Calculated properties

| crystal | space group | system | method | remark | net spin moment of the cell [μB] | largest spin moment on one atom [μB] |
|---|---|---|---|---|---|---|
| CrNaSSe | No. 160 | neutral vacancy on the Na sublattice, 28-atom simulation cell | LDA+U | doubtful: the moment doesn't fit the electron count, so bands are partly filled on this k-mesh | 20.44 | 3.222 |
| phenacite-type germanium nitride | - | neutral interstitial Ge, 28-atom simulation cell | RPBE | doubtful | 0.389 | 0.077 |